Computed values

Task: estimate the PBE0-D3(BJ)/SMD//B3LYP-D4 with no outer waters result for the reaction [In(OH)₂(H₂O)₄]⁺ (octahedral, singlet) → [In(OH)₂(H₂O)₃]⁺ (trigonal bipyramidal, singlet) in water (water in the balanced reaction taken as liquid) (remark: not checked against measurements).
Answer: standard Gibbs energy change at 25 °C 8.1 kJ/mol

Task: estimate the r²SCAN+rVV10 result for the reaction O-H* + Mo(NMe2)4 → O-Mo(NMe2)3* + HNMe2 (Mo(NMe2)4 = tetrakis(dimethylamido)molybdenum) on model SiOCH: methylated a-SiO₂, 2.8 Si-CH₃ nm⁻², 1.4 OH nm⁻² (1.45 nm² surface unit cell) (remark: this method missed its lab check on barriers; one patch of a glass that a learned potential made; the slab may have a lower form).
Answer: activation barrier (from the adsorbed state) 0.10 eV and transition-state energy (relative to the separated reactants) -0.83 eV